First-principles data

r2SCAN meta-GGA run on Al2ZnCuSc4 in R-3m, #166 finished: plasma frequency = 3.32 eV, rms Fermi velocity = 3.50 ×10⁵ m/s, resistivity times mean free path = 17.2 ×10⁻¹⁶ Ω m², lowest plasma frequency = 3.29 eV, highest plasma frequency = 3.36 eV, resistivity times mean free path along best axis = 17.1 ×10⁻¹⁶ Ω m²
r2SCAN meta-GGA run on PtLi2 in P6/mmm, #191 finished: plasma frequency = 5.96 eV, rms Fermi velocity = 9.10 ×10⁵ m/s, resistivity times mean free path = 13.3 ×10⁻¹⁶ Ω m², lowest plasma frequency = 3.95 eV, highest plasma frequency = 8.68 eV, resistivity times mean free path along best axis = 6.68 ×10⁻¹⁶ Ω m²
r2SCAN meta-GGA run on Zn6Pt5Ni in P2/m, #10 finished: plasma frequency = 6.73 eV, rms Fermi velocity = 10.0 ×10⁵ m/s, resistivity times mean free path = 11.7 ×10⁻¹⁶ Ω m², lowest plasma frequency = 5.98 eV, highest plasma frequency = 7.98 eV, resistivity times mean free path along best axis = 8.59 ×10⁻¹⁶ Ω m²
r2SCAN meta-GGA run on Zn2LaCa2 in Cmcm, #63 finished: plasma frequency = 2.41 eV, rms Fermi velocity = 3.26 ×10⁵ m/s, resistivity times mean free path = 30.6 ×10⁻¹⁶ Ω m², lowest plasma frequency = 1.32 eV, highest plasma frequency = 3.31 eV, resistivity times mean free path along best axis = 18.2 ×10⁻¹⁶ Ω m²
r2SCAN meta-GGA run on Ni3La2 in Cmce, #64 finished: plasma frequency = 2.86 eV, rms Fermi velocity = 2.62 ×10⁵ m/s, resistivity times mean free path = 16.8 ×10⁻¹⁶ Ω m², lowest plasma frequency = 2.71 eV, highest plasma frequency = 3.01 eV, resistivity times mean free path along best axis = 15.9 ×10⁻¹⁶ Ω m²
r2SCAN meta-GGA run on GaPt3La3 in C2/m, #12 finished: plasma frequency = 2.87 eV, rms Fermi velocity = 3.32 ×10⁵ m/s, resistivity times mean free path = 21.5 ×10⁻¹⁶ Ω m², lowest plasma frequency = 2.63 eV, highest plasma frequency = 3.15 eV, resistivity times mean free path along best axis = 17.8 ×10⁻¹⁶ Ω m²
r2SCAN meta-GGA run on Nb4NiSi in I422 finished: plasma frequency = 2.53 eV, rms Fermi velocity = 2.11 ×10⁵ m/s, resistivity times mean free path = 17.6 ×10⁻¹⁶ Ω m², lowest plasma frequency = 2.46 eV, highest plasma frequency = 2.66 eV, resistivity times mean free path along best axis = 16.1 ×10⁻¹⁶ Ω m²
r2SCAN meta-GGA run on RuCoCr2 in Pmmm, #47 finished: plasma frequency = 4.74 eV, rms Fermi velocity = 2.95 ×10⁵ m/s, resistivity times mean free path = 7.34 ×10⁻¹⁶ Ω m², lowest plasma frequency = 4.29 eV, highest plasma frequency = 5.07 eV, resistivity times mean free path along best axis = 6.68 ×10⁻¹⁶ Ω m²
r2SCAN meta-GGA run on In5MoHf6 in Cmmm, #65 finished: plasma frequency = 2.71 eV, rms Fermi velocity = 3.13 ×10⁵ m/s, resistivity times mean free path = 22.5 ×10⁻¹⁶ Ω m², lowest plasma frequency = 2.64 eV, highest plasma frequency = 2.74 eV, resistivity times mean free path along best axis = 21.4 ×10⁻¹⁶ Ω m²
r2SCAN meta-GGA run on Ni5CuS8 in F-43m, #216 finished: plasma frequency = 2.31 eV, rms Fermi velocity = 2.57 ×10⁵ m/s, resistivity times mean free path = 27.1 ×10⁻¹⁶ Ω m², spin polarisation of current = 87 %
r2SCAN meta-GGA run on NbTa3C in C2/m, #12 finished: plasma frequency = 5.09 eV, rms Fermi velocity = 5.11 ×10⁵ m/s, resistivity times mean free path = 10.2 ×10⁻¹⁶ Ω m², lowest plasma frequency = 3.10 eV, highest plasma frequency = 6.83 eV, resistivity times mean free path along best axis = 5.87 ×10⁻¹⁶ Ω m²
r2SCAN meta-GGA run on Y6Rh2Bi in Immm finished: plasma frequency = 1.53 eV, rms Fermi velocity = 1.83 ×10⁵ m/s, resistivity times mean free path = 44.4 ×10⁻¹⁶ Ω m², lowest plasma frequency = 1.50 eV, highest plasma frequency = 1.59 eV, resistivity times mean free path along best axis = 40.0 ×10⁻¹⁶ Ω m²